{"formula": "InAlP2", "sg": "P-4m2", "case": "interstitial Zn", "xc": "HSE06 hybrid DFT", "remark": "a lower state may be missing; a less sure level; may be too deep; this method missed its lab check", "(2+/1+) thermodynamic transition level above the valence band edge [eV]": 1.51, "(2+/1+) thermodynamic transition level below the conduction band edge [eV]": 0.75, "(1+/0) thermodynamic transition level above the valence band edge [eV]": 1.95, "(1+/0) thermodynamic transition level below the conduction band edge [eV]": 0.31}
{"formula": "4H-silicon carbide", "case": "C-site vacancy next to a N-for-C substitution (V(C)–N(C)), h and k C sites, moment 0 μB for q = +1 and 1 μB for q = 0, metastable structure for q = +1", "xc": "r2SCAN meta-GGA", "remark": "this method missed its lab check", "(1+/0) thermodynamic transition level above the valence band edge [eV]": 1.25, "(1+/0) thermodynamic transition level below the conduction band edge [eV]": 1.36}
{"formula": "substitutional defect La_Mo in an unsupported 2H-MoTe2 sheet one monolayer thick", "xc": "rev-vdW-DF2", "remark": "such values missed their lab check", "(1-/2-) thermodynamic transition level above the valence band edge [eV]": 1.10, "(1-/2-) thermodynamic transition level below the conduction band edge [eV]": 0.01, "vacuum-aligned ε(-1/-2) [eV]": -3.98}
{"formula": "AlAs8Ga7", "sg": "F-43m", "case": "N interstitial defect (N(i)), alloy with an ordered atomic arrangement", "xc": "DD-RSH-CAM", "remark": "a lower state may be missing; spin-orbit coupling matters here, and is left out; this method missed its lab check", "(0/1-) thermodynamic transition level above the valence band edge [eV]": 1.13, "(0/1-) thermodynamic transition level below the conduction band edge [eV]": 0.58}
{"formula": "rhombohedral lanthanum aluminate", "case": "Mo interstitial defect (Mo(i))", "xc": "DD-RSH-CAM", "remark": "a lower state may be missing; less sure for a partly filled d or f shell; r2SCAN misplaces the host's 4f levels; the host's gap may be too wide; this method missed its lab check", "(2+/1+) thermodynamic transition level above the valence band edge [eV]": 3.88, "(2+/1+) thermodynamic transition level below the conduction band edge [eV]": 2.54, "(1+/0) thermodynamic transition level above the valence band edge [eV]": 4.80, "(1+/0) thermodynamic transition level below the conduction band edge [eV]": 1.62, "(0/1-) thermodynamic transition level above the valence band edge [eV]": 5.55, "(0/1-) thermodynamic transition level below the conduction band edge [eV]": 0.87}
{"formula": "OH2 on Se's site in free-standing monolayer 2H-WSe2", "xc": "rev-vdW-DF2", "remark": "such values missed their lab check", "(2+/1+) thermodynamic transition level above the valence band edge [eV]": 0.03, "(2+/1+) thermodynamic transition level below the conduction band edge [eV]": 1.57, "vacuum-aligned ε(+2/+1) [eV]": -5.29}
{"formula": "wurtzite aluminum nitride", "sg": "P63mc", "case": "N-site vacancy next to an Al-site vacancy (V(N)–V(Al)), overall spin moment 1 μB when the defect charge is -1, 0 μB when it is -2", "xc": "DD-r2SCAN", "(1-/2-) thermodynamic transition level above the valence band edge [eV]": 3.14, "(1-/2-) thermodynamic transition level below the conduction band edge [eV]": 3.51}
{"formula": "MgZn3Se4", "sg": "P-43m", "case": "interstitial Ru, an ordered alloy", "xc": "G₀W₀@r2SCAN + r2SCAN relaxation energies", "remark": "a lower state may be missing; less sure for a partly filled d or f shell; the host's gap may be too narrow; not converged with the cell's size; not checked against measurements", "(2+/1+) thermodynamic transition level above the valence band edge [eV]": 1.38}
{"formula": "α-alumina", "sg": "R-3c", "case": "Ca-for-Al substitution next to a C-for-O substitution (Ca(Al)–C(O)), most stable geometry for each charge state", "xc": "r2SCAN meta-GGA", "remark": "its two charges lie on unlike sites or axes; not checked against measurements", "(1+/1-) thermodynamic transition level above the valence band edge [eV]": 2.96, "pressure coefficient of ε(+1/-1) − E_V [meV/GPa]": -3, "pressure coefficient of the energy separation from the (+1/-1) level up to the CBM [meV/GPa]": 52}
{"formula": "cobalt interstitial in amorphous GeS2", "case": "averaged over cells with only the lowest-energy site of each counted", "xc": "PBEsol on r2SCAN geometries", "remark": "not checked against measurements; a learned potential made the glass; the guest binds to a flaw of the glass in some cells; this method may prefer other sites", "(0/1-) thermodynamic transition level above the valence band edge [eV]": 1.13}
{"formula": "rhombohedral YOF", "sg": "R-3m", "case": "interstitial Ag", "xc": "DD-RSH-CAM", "remark": "a lower state may be missing; less sure for a partly filled d or f shell; the host's gap may be too wide; this method missed its lab check", "(1+/1-) thermodynamic transition level above the valence band edge [eV]": 6.82, "(1+/1-) thermodynamic transition level below the conduction band edge [eV]": 1.71}
{"formula": "Mn_Zr in free-standing monolayer 1T-ZrSe2", "xc": "HSE06 hybrid DFT", "remark": "the defect holds the carrier little better than the perfect sheet does; such values missed their lab check", "(2+/0) thermodynamic transition level above the valence band edge [eV]": -0.37, "(2+/0) thermodynamic transition level below the conduction band edge [eV]": 1.57, "vacuum-aligned ε(+2/0) [eV]": -6.55}
{"formula": "lithium adatom on free-standing single-layer 1T-HfS2", "xc": "r2SCAN+rVV10", "remark": "a shallow level, mostly set by the cell's size; depends on the cell's size; such values missed their lab check", "(1+/0) thermodynamic transition level above the valence band edge [eV]": 1.40, "(1+/0) thermodynamic transition level below the conduction band edge [eV]": 0.23, "vacuum-aligned ε(+1/0) [eV]": -5.31}
{"formula": "zircon (ZrSiO4)", "case": "Ru-for-Zr substitution (Ru(Zr))", "xc": "DD-RSH-CAM", "remark": "less sure for a partly filled d or f shell", "(1-/2-) thermodynamic transition level above the valence band edge [eV]": 5.31, "(1-/2-) thermodynamic transition level below the conduction band edge [eV]": 2.69}
{"formula": "β-silicon nitride", "case": "C-for-N substitution next to a C-for-N substitution (C(N)–C(N)), most stable geometry for each charge state", "xc": "r2SCAN meta-GGA", "remark": "the pair may not be bound; its two charges lie on unlike sites or axes; not checked against measurements", "(0/2-) thermodynamic transition level above the valence band edge [eV]": 2.66, "pressure coefficient of ε(0/-2) − E_V [meV/GPa]": 11, "pressure coefficient of the energy separation from the (0/-2) level up to the CBM [meV/GPa]": 3}
{"formula": "rhombohedral BaTiO3", "sg": "R3m", "case": "S on O's site", "xc": "r2SCAN with HSE06 band edges", "remark": "the host's gap is unsure", "(4+/2+) thermodynamic transition level above the valence band edge [eV]": 1.32, "(4+/2+) thermodynamic transition level below the conduction band edge [eV]": 2.64, "(2+/0) thermodynamic transition level above the valence band edge [eV]": 1.40, "(2+/0) thermodynamic transition level below the conduction band edge [eV]": 2.56}
{"formula": "ferroelectric lithium niobate", "sg": "R3c", "case": "vanadium-for-Nb substitution", "xc": "r2SCAN with HSE06 band edges", "remark": "less sure for a partly filled d or f shell; the carriers may be the host's own; a charge may not be stable; the host's gap is unsure; this method missed its lab check", "(4+/3+) thermodynamic transition level above the valence band edge [eV]": 1.00, "(4+/3+) thermodynamic transition level below the conduction band edge [eV]": 4.03, "(3+/2+) thermodynamic transition level above the valence band edge [eV]": 1.15, "(3+/2+) thermodynamic transition level below the conduction band edge [eV]": 3.88, "(2+/0) thermodynamic transition level above the valence band edge [eV]": 1.23, "(2+/0) thermodynamic transition level below the conduction band edge [eV]": 3.80}
{"formula": "baddeleyite-type hafnium oxide", "case": "H interstitial defect next to a Ti-for-Hf substitution (H(i)–Ti(Hf)), spin-polarized, total moment 0 μB at charge state +1 and 1 μB at charge state 0, not the lowest-energy structure but a metastable one at charge state +1", "xc": "DD-r2SCAN", "(1+/0) thermodynamic transition level above the valence band edge [eV]": 3.60, "(1+/0) thermodynamic transition level below the conduction band edge [eV]": 2.98}
{"formula": "Al3GaP4", "sg": "P-43m", "case": "S-for-P substitution (S(P)), alloy with an ordered atomic arrangement", "xc": "DD-RSH-CAM + a hydrogenic model with r2SCAN's band mass", "remark": "this method missed its lab check", "(1+/0) thermodynamic transition level above the valence band edge [eV]": 2.31, "(1+/0) thermodynamic transition level below the conduction band edge [eV]": 0.15}
{"formula": "wurtzite ZnO", "sg": "P63mc", "case": "Os on Zn's site, net spin 2 μB at charge +2 and 3 μB at charge +1, in a metastable form at charge +2", "xc": "HISS", "remark": "the spin is unsure; this method missed its lab check", "(2+/1+) thermodynamic transition level above the valence band edge [eV]": 2.47, "(2+/1+) thermodynamic transition level below the conduction band edge [eV]": 0.99}
{"formula": "an extra In atom in hydrogenated amorphous silicon carbonitride (SiCN:H) with 21% H", "case": "mean over cells' lowest sites", "xc": "DD-PBE0 on r2SCAN geometries", "remark": "not checked against measurements; the glass is a bond-switching model; the guest binds to a flaw of the glass in some cells", "(3+/1+) thermodynamic transition level above the valence band edge [eV]": 0.98}
{"formula": "monoclinic zirconia", "case": "C-for-O substitution (C(O)), O site surrounded by 3 Zr atoms averaging 2.09 Å away, m_tot(q = +4) = 0 μB, m_tot(q = +3) = 1 μB", "xc": "HISS", "remark": "it has rearranged away from the named sites; this method missed its lab check", "(4+/3+) thermodynamic transition level above the valence band edge [eV]": 3.12, "(4+/3+) thermodynamic transition level below the conduction band edge [eV]": 3.02}
{"formula": "diamond cubic silicon", "case": "Na interstitial defect next to a substitutional Au dopant (Na(i)–Au(Si)), spin-polarized, total moment 0 μB at charge state 0 and 1 μB at charge state -1, not the lowest-energy structure but a metastable one at charge state 0", "xc": "DD-r2SCAN", "remark": "the spin is unsure", "(0/1-) thermodynamic transition level above the valence band edge [eV]": 0.69, "(0/1-) thermodynamic transition level below the conduction band edge [eV]": 0.46}
{"formula": "diamond-cubic Ge", "sg": "Fd-3m", "case": "Pt on Ge's site, in its lowest form at each charge", "measured": "Ge (Fd-3m): defect level above the valence band = 0.04 eV (for Pt, acceptor)", "xc": "HSE06 hybrid DFT", "remark": "the spin is unsure", "(0/1-) thermodynamic transition level above the valence band edge [eV]": 0.49, "pressure coefficient of ε(0/-1) − E_V [meV/GPa]": 9, "pressure coefficient of the energy separation from the (0/-1) level up to the CBM [meV/GPa]": 42}